{"formula": "Mo2RuRh3Si2", "sg": "I4mm", "xc": "vdW-DF2", "DOS within ~0.2 eV of E_F [states/eV per atom]": 0.498}
{"formula": "MnP (manganese phosphide)", "sg": "Cmcm", "xc": "PBEsol", "DOS within ~0.2 eV of E_F [states/eV per atom]": 0.737, "average Fermi velocity [10⁵ m/s]": 2.088}
{"formula": "AgCu", "sg": "P4/nmm", "case": "constrained to the RhCu lattice", "xc": "LDA", "DOS within ~0.2 eV of E_F [states/eV per atom]": 0.250}
{"formula": "PbZn4SeTe4", "sg": "I4/mmm", "xc": "PBEsol", "DOS within ~0.2 eV of E_F [states/eV per atom]": 0.402}
{"formula": "In3SbTe2 (IST)", "sg": "Immm", "case": "at 0.5 gigapascals", "xc": "HISS+SOC", "DOS within ~0.2 eV of E_F [states/eV per atom]": 0.241}
{"formula": "Ti4N", "sg": "Pm-3m", "case": "constrained to the Zr4N lattice", "xc": "r2SCAN", "DOS within ~0.2 eV of E_F [states/eV per atom]": 1.009, "spin polarisation of the electronic states near the Fermi level [%]": -30.62, "max. atomic spin moment m_s [μB]": 1.011}
{"formula": "Zr2N", "sg": "P4_2/mnm", "case": "constrained to the Ti2N lattice", "xc": "MN15-L", "DOS within ~0.2 eV of E_F [states/eV per atom]": 0.502}
{"formula": "W4MoC4", "sg": "I4/m", "case": "on the lattice of Ta4MoC4", "xc": "SCAN+rVV10", "DOS within ~0.2 eV of E_F [states/eV per atom]": 0.440}
{"formula": "PtNiCuAl3", "sg": "P3m1", "xc": "LDA", "DOS within ~0.2 eV of E_F [states/eV per atom]": 0.240}
{"formula": "Ge2S3Te", "sg": "P3m1", "xc": "HSE06", "DOS within ~0.2 eV of E_F [states/eV per atom]": 0.285}
{"formula": "Hf3TiCN3", "sg": "I4mm", "xc": "TPSS", "DOS within ~0.2 eV of E_F [states/eV per atom]": 0.296}
{"formula": "LaBr2 (lanthanum dibromide)", "sg": "R3m", "case": "(0001) plane strained biaxially by +2.4%", "xc": "LDA", "remark": "doubtful: the average over energy may be far from the value at the Fermi level itself, and can even change the other way", "DOS within ~0.2 eV of E_F [states/eV per atom]": 1.541}